Calculated properties

| formula | symmetry | case | theory | remark | calculated electronic band gap [eV] | measured |
|---|---|---|---|---|---|---|
| Mg6N2PSb | P4/mmm | - | r2SCAN+D4 | - | 1.66 | - |
| Ni2CuAl3 | Pm | (100) in-plane biaxial strain of +1.5% | PBE | - | 0.00 | - |
| Rb5LiS6 | Amm2 | - | PBE | - | 1.39 | - |
| AlN | - | in the GaN lattice | PBE | - | 3.54 | unstrained AlN (P63mc): band gap = 6.1 eV (direct) |
| In2NP | P3m1 | - | PBEsol | - | 0.00 | - |
| GeSi2 | C2/m | under uniaxial strain of +3% in the [100] direction | HSE06@PBE | - | 0.81 | - |
| TiPb2O6 | C222 | - | HSE06 | - | 2.91 | - |
| W3MoS4Te4 | P3m1 | (0001) in-plane biaxial strain of -1% | PBE | doubtful: the gap is so narrow that the bands may be crossed or inverted | 0.03 | - |